DFT results

Crystal; Space group; Method; Binding energy of the lowest direct exciton [eV]
CsC2O2; C2/m; HSE06+BSE; 2.931